{"formula": "BaAl2", "sg": "Fd-3m", "case": "on the lattice of CaAl2", "xc": "PBEsol+D3(BJ)", "average DOS within approximately ±0.2 eV of the Fermi level [states/eV per atom]": 0.483, "G_Hill [GPa]": 57.45, "Young's modulus (Voigt–Reuss–Hill average) [GPa]": 143.4, "stiffness matrix element C11 [GPa]": 168.2, "stiffness matrix element C12 [GPa]": 57.94, "stiffness matrix element C44 [GPa]": 59.04}
{"formula": "Ge2Pb3C3Sn2", "sg": "R3m, No. 160", "xc": "optB88-vdW", "average DOS within approximately ±0.2 eV of the Fermi level [states/eV per atom]": 0.213}
{"formula": "Ru2IrNi", "sg": "P2/m, No. 10", "xc": "DFT (PBE)", "average DOS within approximately ±0.2 eV of the Fermi level [states/eV per atom]": 1.300, "mean magnitude of the group velocity on the Fermi surface [10⁵ m/s]": 3.694}
{"formula": "Zr5CN4", "sg": "R-3m, No. 166", "case": "(10-10) in-plane biaxial strain of +1.6%, no out-of-plane cell relaxation", "xc": "DFT (PBEsol)", "average DOS within approximately ±0.2 eV of the Fermi level [states/eV per atom]": 0.336, "E(ε) − E(0) [meV per atom]": 11.16, "⟨σ∥⟩ (tension positive) [GPa]": 9.121}
{"formula": "ordered HgTe0.5S0.5", "sg": "Fmmm, No. 69", "xc": "DFT (LDA)", "average DOS within approximately ±0.2 eV of the Fermi level [states/eV per atom]": 0.516}
{"formula": "ordered Mg0.5Cd0.5", "sg": "P3m1, No. 156", "case": "(0001) biaxial strain, ε = +4.5%", "xc": "DFT (PBE)", "remark": "doubtful: the k-mesh, or the interpolation on it, may be too coarse", "average DOS within approximately ±0.2 eV of the Fermi level [states/eV per atom]": 0.412}
{"formula": "CaYAl8", "sg": "Cmmm", "xc": "DFT (PBE)", "average DOS within approximately ±0.2 eV of the Fermi level [states/eV per atom]": 0.540}
{"formula": "fluorite-type CoSi2", "sg": "Fm-3m", "case": "+3% biaxial strain in the (001) plane, other dimensions held", "xc": "DFT (PBE)", "average DOS within approximately ±0.2 eV of the Fermi level [states/eV per atom]": 0.384, "mean magnitude of the group velocity on the Fermi surface [10⁵ m/s]": 6.861, "E(ε) − E(0) [meV per atom]": 25.46, "⟨σ∥⟩ (tension positive) [GPa]": 9.996}
{"formula": "FePtPd", "sg": "P3m1, No. 156", "xc": "DFT (r2SCAN)", "remark": "not the ground state", "average DOS within approximately ±0.2 eV of the Fermi level [states/eV per atom]": 0.679, "mean magnitude of the group velocity on the Fermi surface [10⁵ m/s]": 5.049, "near-EF spin polarization [%]": -54.10, "maximum local spin moment [μ_B]": 3.266}
{"formula": "Ti2V2Si3Hf", "sg": "Pmmm, No. 47", "xc": "DFT (PBE)", "average DOS within approximately ±0.2 eV of the Fermi level [states/eV per atom]": 0.781}
{"formula": "Pd3Cu3Al2", "sg": "R-3m, No. 166", "case": "under 4 GPa pressure", "xc": "LAK", "average DOS within approximately ±0.2 eV of the Fermi level [states/eV per atom]": 0.330}
{"formula": "A15 trivanadium silicide", "sg": "Pm-3n, No. 223", "xc": "DFT (PBE)", "remark": "doubtful", "average DOS within approximately ±0.2 eV of the Fermi level [states/eV per atom]": 1.516}